DFT results

Sn2Bi2Te5 (Cm) was studied in r2SCAN meta-GGA, where its density equals 6.728 g/cm³, its nearest-neighbor distance averaged over all atoms equals 2.999 Å, its cell parameter a equals 14.17 Å, its cell length b equals 6.325 Å, its c-axis length equals 10.01 Å and its β (conventional cell) equals 134.6 deg. Mg2Mn2Ti (I4/mmm) was studied in r2SCAN meta-GGA (remark: doubtful), where its density equals 3.834 g/cm³, its nearest-neighbor distance averaged over all atoms equals 2.778 Å, its cell parameter a equals 3.234 Å, its c-axis length equals 17.10 Å and its Mn-site bond length averaged over the 12 nearest neighbours equals 2.911 Å.